Computed values

Ti2Ga2O7 (C2/m, no. 12), temperature: 300 by hybrid DFT (HSE06) -> c-axis κl at room temperature obtained by solving the BTE at the HSE06 level 2.93 W/m-K
TlBaLaSc2Se2S4 (Cc), temperature: 300 by hybrid DFT (HSE06) -> c-axis κl at room temperature obtained by solving the BTE at the HSE06 level 0.61 W/m-K